Simulation summary

compound, symmetry, system, method, remark, result
rutile-type magnesium fluoride, -, -, PBE+U, -, hole conductivity effective mass (directional harmonic mean) 3.076 m_0
Hf2O8PbSi, Imm2, -, PBEsol, -, hole conductivity effective mass (directional harmonic mean) 1.782 m_0
CdMgS3Zn, P3m1, "+2.4% biaxial strain parallel to (0001), zero out-of-plane strain", PBE, -, hole conductivity effective mass (directional harmonic mean) 0.506 m_0; E(ε) − E(0) 9.781 meV/atom; average in-plane stress (σxx + σyy)/2 (tensile > 0) 2.898 GPa
Mg4SSeTe2, P3m1, -, mBJ, -, hole conductivity effective mass (directional harmonic mean) 0.658 m_0
Al3GaN4, Cm, +0.5% (001) biaxial strain, PBEsol, -, hole conductivity effective mass (directional harmonic mean) 0.700 m_0; E(ε) − E(0) 0.590 meV/atom; average in-plane stress (σxx + σyy)/2 (tensile > 0) 1.880 GPa
Zn4SSe2Te, P3m1, +1.6% biaxial strain in the (0001) plane, r2SCAN, -, hole conductivity effective mass (directional harmonic mean) 0.322 m_0; E(ε) − E(0) 4.478 meV/atom; average in-plane stress (σxx + σyy)/2 (tensile > 0) 1.931 GPa
OsSb2, Pnnm, -, LDA, doubtful: the gap is so narrow that the bands may be inverted, hole conductivity effective mass (directional harmonic mean) 0.409 m_0
AuBiSSe, R3m, at p = 3 GPa, rSCAN, -, hole conductivity effective mass (directional harmonic mean) 0.553 m_0
GaO3Sc, Pnma, -, r²SCAN+rVV10, doubtful, hole conductivity effective mass (directional harmonic mean) 1.420 m_0
PbSnAs2, R3m, -, r²SCAN+rVV10, -, hole conductivity effective mass (directional harmonic mean) 0.391 m_0
MgGeO3 (magnesium metagermanate), C2/m, +1% (001) biaxial strain, PBEsol, -, hole conductivity effective mass (directional harmonic mean) 2.916 m_0; E(ε) − E(0) 1.604 meV/atom; average in-plane stress (σxx + σyy)/2 (tensile > 0) 2.647 GPa
α-O8P2Sr3, -, +1.6% (0001) biaxial strain, PBE, -, hole conductivity effective mass (directional harmonic mean) 2.010 m_0; E(ε) − E(0) 3.801 meV/atom; average in-plane stress (σxx + σyy)/2 (tensile > 0) 2.962 GPa